Simulation summary

Formula	Space group	System	Theory	Remark	Result
tetragonal Sc2Cu4Ga3Al	P-4m2, tetragonal	-	PBEsol	-	DOS within ~0.4 eV of EF 0.523 states/eV per atom
tetragonal Ru2Al3	I4/mmm, tetragonal	Pt substituting for Al (next to 6 Al and 8 Ru), 6.67% Pt doping	r2SCAN	-	DOS within ~0.4 eV of EF 0.235 states/eV per atom
Ba3SrMg8	R3m	neutral Sr vacancy, 48-atom cell	WC	-	DOS within ~0.4 eV of EF 0.875 states/eV per atom
trigonal Au5Cu3Sn8	P3m1, trigonal	Pb substituting for Sn (site 6 of 8), substituted fraction x = 1/24	r2SCAN	-	DOS within ~0.4 eV of EF 0.329 states/eV per atom
monoclinic Ni5As2	C2/c, monoclinic	neutral Ni vacancy defect (13-fold site), 28-atom supercell	mBEEF	-	DOS within ~0.4 eV of EF 0.634 states/eV per atom
Sc8C4N	R-3m	P substituting for N, 1 in 4	r2SCAN+D3(BJ)-ATM	doubtful: the average over energy may be far from the value at the Fermi level itself, and can even change the other way	DOS within ~0.4 eV of EF 0.485 states/eV per atom
Pt3Pd2Zn4	P-3m1	neutral Pd vacancy, 36-atom cell	r2SCAN	-	DOS within ~0.4 eV of EF 0.297 states/eV per atom
hexagonal Ba4SrGaAl5	P-6m2, hexagonal	neutral Ba vacancy defect (14-fold site), 33-atom supercell	WC	-	DOS within ~0.4 eV of EF 0.716 states/eV per atom
tetragonal Ag3Cu2	P4mm, tetragonal	Pt substituting for Cu (site 4 of 4), substituted fraction x = 1/16	r2SCAN	-	DOS within ~0.4 eV of EF 0.274 states/eV per atom
tetragonal Ba2Mg4In3Ga	P-4m2, tetragonal	neutral B interstitial, 30-atom supercell	mBEEF	-	DOS within ~0.4 eV of EF 0.535 states/eV per atom
Ta2NbRh2Co7	P4mm	neutral Ta-on-Nb antisite, 48-atom cell	PBEsol	-	DOS within ~0.4 eV of EF 0.997 states/eV per atom
tetragonal Sc3PdSn2	P4/mmm, tetragonal	-	r2SCAN+D3(BJ)	-	DOS within ~0.4 eV of EF 0.742 states/eV per atom
Ta5GaB2	Fmmm	neutral Ga-on-Ta antisite (3-fold site), 32-atom cell	PBEsol	-	DOS within ~0.4 eV of EF 0.479 states/eV per atom
tetragonal Sc2NiGa	P4/mmm, tetragonal	neutral Ga vacancy defect, 32-atom supercell	r2SCAN+rVV10	-	DOS within ~0.4 eV of EF 0.604 states/eV per atom
tetragonal Zr4RuPd	P4/mmm, tetragonal	neutral Pd vacancy defect, 24-atom supercell	r2SCAN	-	DOS within ~0.4 eV of EF 0.817 states/eV per atom
monoclinic SnHf2MoS8	C2/m, monoclinic	neutral S vacancy defect (next to 2 Hf and 1 Sn), 24-atom supercell	r2SCAN+SOC	-	DOS within ~0.4 eV of EF 0.370 states/eV per atom
rhombohedral Cu4BiP10	R3m, rhombohedral	-	HSE06	-	DOS within ~0.4 eV of EF 0.150 states/eV per atom
tetragonal BaLaO	P4/nmm, tetragonal	Gd substituting for La, substituted fraction x = 1/8	PBEsol	-	DOS within ~0.4 eV of EF 1.219 states/eV per atom; degree of spin polarisation around EF -1.13 %; M_tot per cell 13.32 μ_B; maximum atom-resolved spin moment 6.738 μ_B
tetragonal HfTiIr2Co2Zn2	P-4m2, tetragonal	Mg substituting for Ti, substituted fraction x = 1/4	HSE06	-	DOS within ~0.4 eV of EF 0.198 states/eV per atom
rhombohedral Zr4SnS8	R-3m, rhombohedral	Bi substituting for Zr (site 1 of 2), substituted fraction x = 1/8	rev-vdW-DF2	-	DOS within ~0.4 eV of EF 0.373 states/eV per atom
rhombohedral Zr4TiC5	R-3m, rhombohedral	-	r2SCAN+SOC	-	DOS within ~0.4 eV of EF 0.143 states/eV per atom
orthorhombic LaScC	Pmmn, orthorhombic	neutral N interstitial, 36-atom supercell	N12	-	DOS within ~0.4 eV of EF 0.923 states/eV per atom
orthorhombic SrPd2Ga5	Immm, orthorhombic	Ba substituting for Sr, substituted fraction x = 1/4	r2SCAN+SOC	-	DOS within ~0.4 eV of EF 0.301 states/eV per atom
tetragonal Zr4NbGa3	I4/mcm, tetragonal	-	HSE06	-	DOS within ~0.4 eV of EF 0.758 states/eV per atom